DFT results

Within PET-OMat-S (machine-learned potential), copper silver hafnium phosphide (Cu3AgHf2P4) (Cm) is found to have a transverse speed of sound in a polycrystal of 2.533 km/s and an elastic Debye temperature of 333.6 K.

Within PBEsol, a neutral Li interstitial in lithium vanadium fluoride (Li2VF6) (P4_2/mnm) (36-atom cell) is found to have a net spin moment of the cell of 5 μB and a largest spin moment on one atom of 1.010 μB.

Within r2SCAN+rVV10, the (001) surface of Ba2PbF6 (Immm) (12.8 Å film) is found to have an electron affinity of 0.3 eV.

The (110) surface of Fe-Co-Ni compound Fe3Co2Ni (P4mm) (3.5 Å film) was studied in r2SCAN, where its net magnetic moment equals 2.3 μB/atom.

A (001) thin film of La-Zn-In compound LaZn2In (about 8 Å thick (on the ordered crystal's own axes), with Sn for the outermost In) was studied in vdW-DF2, where its work function equals 3.3 eV.

Within r2SCAN+SOC, a neutral B vacancy (site 3 of 3) in Al2 B3 Ga3 P8 (P222) (32-atom cell, from the pure elements) is found to have a formation energy of 3.3 eV.

A neutral Pt vacancy (next to 9 Pt and 3 Ru) in Ru3RhPt2 (P3m1) (54-atom cell, from the pure elements) was studied in OFR2 (remark: doubtful: it includes the strain energy of another functional's geometry), where its formation energy equals 1.1 eV.

Within PBEsol, a neutral Cu antisite on the Ir site in Hf-Ir-Cu compound HfIrCu4 (F-43m) (24-atom cell) is found to have a density of states within about 0.4 eV of the Fermi level of 0.541 states/eV per atom.